Computed values

Within HISS+SOC, ScAl6BAs8 (P3m1) is found to have a computed E_gap of 0.98 eV.
Within GAM, SnVPt2Se8 (P2/m) is found to have a computed E_gap of 0.00 eV.
Within hybrid DFT (HSE06), ordered Cd0.75Mg0.25O (Cmmm) is found to have a computed E_gap of 1.29 eV.
Within DFT (LDA), Zr2TiPtSe8 (P2/m) (P = 4 GPa) is found to have a computed E_gap of 0.00 eV.
MgSiS3 (C2/c) was studied in DFT-PBEsol, where its computed E_gap equals 2.01 eV.
Within hybrid DFT (HSE06), NbCo4B2 (Cmmm) (moments aligned ferromagnetically) is found to have a computed E_gap of 0.00 eV.
PtPd2Zn6 (C2/m) ((001) in-plane biaxial strain of -2.25%) was studied in hybrid DFT (HSE06), where its computed E_gap equals 0.00 eV.
Within DFT-PBEsol, corundum-type Mg4Ta2O9 ((0001) in-plane biaxial strain of +1.5%) is found to have a computed E_gap of 4.03 eV.
Within hybrid DFT (HSE06), Ni3AgCu2Sb2 (R3m) is found to have a computed E_gap of 0.00 eV.
Within DFT-PBEsol, BaCdPt (P4/nmm) ((001) in-plane biaxial strain of +1.2%) is found to have a computed E_gap of 0.00 eV.
Within hybrid DFT (HSE06), Cd3Zn3SeTe5 (P2/m) (P = 6 GPa) is found to have a computed E_gap of 0.00 eV.
Within mBJ, Mg3ZnPb2S4Se2 (P1) (-0.75% biaxial strain in the (001) plane) is found to have a computed E_gap of 2.52 eV.